Compound & System & Functional & Remark & E_ads of the molecule (negative = bound) [eV] \\
\hline
clean Ru(0001) & hydridodimethylaluminium adsorbed, A = 1.01 nm² per cell & rev-vdW-DF2//r²SCAN+rVV10 & this method missed its lab check on desorption & -2.50 \\
TiN(100) (clean surface) & bis(ethylcyclopentadienyl)ruthenium adsorbed on a full inhibitor layer of pentanenitrile (bound by BuCN → C5H8N* + ½ H2; 2.8 per nm²), A = 1.78 nm² per cell & r²SCAN+rVV10 & not checked against measurements & -0.86 \\
amorphous HfO2 with 6.7 OH per nm² & tris(cyclopentadienyl)lanthanum adsorbed on a full inhibitor layer of butanethiol (bound by BuSH + OH* → C4H9S* + H2O; 3.3 per nm²), less one molecule per cell,, 1.19 nm² cell & r²SCAN+rVV10 & not checked against measurements; one patch of a glass that a learned potential made & -1.46 \\
amorphous SiO2 with 4.1 OH per nm² & trihydrido(trimethylamine)aluminium adsorbed, 1.45 nm² cell & ωB97M-V//r²SCAN+rVV10 & not checked against measurements; one patch of a glass that a learned potential made; the slab has a lower form & -1.14 \\
clean Cu(111) & tricarbonyl(trimethylenemethane)ruthenium adsorbed on a full inhibitor layer of butyltrihydroxysilane (bound by Si(nBu)(OH)3 → SiC4H11O3* + ½ H2; 5.4 per nm²), less one molecule per cell,, A = 1.48 nm² per cell & r²SCAN+rVV10 & not checked against measurements; the reference layer relaxed to a lower form & -0.43 \\
clean W(110) & tricarbonyl(trimethylenemethane)ruthenium adsorbed on a full inhibitor layer of aniline (bound by aniline → C6H6N* + ½ H2; 2.7 per nm²), less one molecule per cell,, A = 1.48 nm² per cell & r²SCAN+rVV10 & not checked against measurements & -3.24 \\
amorphous MoO3 with 4.1 OH per nm² (a model of molybdenum's native oxide) & bis(ethylbenzene)molybdenum adsorbed, 1.46 nm² cell & rev-vdW-DF2//r²SCAN+rVV10 & not checked against measurements; one patch of a glass that a learned potential made & -2.28 \\
rutile SnO2(110) terminated by 4.7 terminal and 4.7 bridging OH groups per nm² & MoOCl4 adsorbed, A = 1.29 nm² per cell & HSE06-D3(BJ)//r²SCAN+rVV10 & not checked against measurements; a lower, reacted state exists; includes a surface proton's move; sensitive to the slab's thickness & -1.49 \\